Computed values

## cubic BaSiF6 (Fm-3m)
r2SCAN meta-GGA results
electron effective mass: 0.63 mₑ

## triclinic AgInCl3Br (P1)
SevenNet-0+D3(BJ) (machine-learned potential) results
remark: without LO-TO splitting
ω_max(Γ): 292 1/cm

## trigonal Zr3Se5Te (P3m1)
rVV10 results
density of states within about 0.2 eV of the Fermi energy: 0.197 states/eV per atom
modulus of rigidity (Hill average): 21.03 GPa
Young's modulus (Voigt–Reuss–Hill average): 52.28 GPa
C11: 94.63 GPa
C12: 21.48 GPa
C13: 12.71 GPa

## orthorhombic W5Pt (Cmmm)
DFT (PBEsol) results
remark: without LO-TO splitting
ω_max(Γ): 203 1/cm

## tetragonal TaZn3 (P4/mmm)
r2SCAN meta-GGA results
density of states within about 0.2 eV of the Fermi energy: 0.237 states/eV per atom
polarization-averaged intraband plasma energy: 5.113 eV
ħω_p,ab: 5.788 eV
ω_p ∥ c: 3.382 eV
orientationally averaged ρλ figure of merit: 16.34 10⁻¹⁶ Ω m²
ab-plane ρ × λ: 12.78 10⁻¹⁶ Ω m²

## tetragonal In2SnPb (I-4m2), +2% uniaxial strain along [010], other dimensions held
PBEsol+D3(BJ) results
calculated energy band gap: 0.00 eV

## rhombohedral Ca4N2ClI (R-3m), +1.2% biaxial strain in the (11-20) plane
DFT (PBEsol) results
remark: without LO-TO splitting
ω_max(Γ): 478 1/cm

## orthorhombic Hg3MoN4 (Pmn21)
DFT (PBEsol) results
mean atomic volume: 15.5 Å³/atom